DFT results

[r2SCAN] amorphous In-Ga-O with In:Ga = 1:1, O atom (bonded to 2 In and 2 Ga; 2.88 Å from the defect) at an O vacancy holding one H (charge -1; as H on metal; the missing O was bonded to 4 In; nearest metals In at 2.1 Å, In at 2.3 Å, In at 2.3 Å, In at 2.6 Å and Ga at 3.1 Å) (remark: not checked against measurements; a learned potential made the glass; it may ionize in a larger cell; metals trap two of the electrons, and in HSE06 such forms are almost never as stable as charge +1; without the cell's charged background, about 0.2 eV higher per unit of positive charge; with the core hole its sign may differ): initial-state O 1s binding-energy shift (relative to its element's mean in the defect-free film) = 0.26 eV, initial-state O 1s binding-energy shift (relative to the same atom without the defect) = 0.34 eV
[scalar-relativistic r²SCAN] isolated neutral Mn–Mn atom pair, lowest electronic state found, the interaction energy over the bare nuclei's repulsion (remark: not checked against measurements): screening function (1.8 Å apart) = 0.000316, screening function (2 Å apart) = 0.000172, screening function (2.2 Å apart) = 4.12e-07, screening function (2.4 Å apart) = -0.000126
[rev-vdW-DF2] the reaction Cu(acac)2* + H* → Cu(acac)* + Hacac* on Cu(111), Hacac: acetylacetone (enol), acac: acetylacetonate (remark: this method puts whole depositions too far uphill): reaction energy (each species adsorbed separately) = -0.14 eV
[PBEsol on HSE06 geometries] SiO2 on Ge(001), mean line of the regular O atoms inside the amorphous SiO2 in a stack (remark: one small model of the interface): standard deviation over atoms of the initial-state O 1s shift = 0.13 eV
[r²SCAN-D4/SMD//B3LYP-D4] breaking of the Sn-O bond in a cluster model of SnO2, Sn(OH)3-OSn(OH)3, on reaction with OH⁻ in the aqueous phase, 4 further explicit waters, etchant at 1 mol/L, hydrolysis (remark: this method missed its lab check; includes the metal's uptake of water; the metal may hold too few waters; forms with a further bridge, which can be much lower, were left out): Gibbs energy of the reactant complex relative to the separated reactants (25 °C) = -139.9 kJ/mol, Gibbs energy of the transition state relative to the separated reactants (Sn-O breaks, 25 °C) = -99.4 kJ/mol, Gibbs energy of the product complex relative to the separated reactants (25 °C) = -110.1 kJ/mol
[transition-state theory on r²SCAN+rVV10] bare Ru(0001), reaction C2H5S* → C2H5* + S* at a full inhibitor layer of ethanethiol (bound by EtSH → C2H5S* + ½ H2; 6.3 per nm²), 1.57 nm² cell (remark: this method missed its lab check on layers' densities and losses; the products may lie far above their lowest places): log10 of the reverse rate constant in s⁻¹ (250 °C) = 5.1
[HSE06 on r²SCAN+rVV10 geometries] Ga0.75Sc0.25N:Gd (8.33 cat%), layered hexagonal structure with the layers fixed flat, stress-free, one quasi-random Ga32Sc12Gd4N48 cell (remark: this method missed its lab check; 4f levels left out): computed band gap (counting any defect levels) = 2.51 eV
[r²SCAN+rVV10 in VASP] Br adatom on a bare TiN(100) slab, coverage 0.86 per nm² (remark: this method missed its lab check): adsorption energy (negative if bound) = -3.77 eV, adsorption energy (against half a free Br2 molecule) = -2.61 eV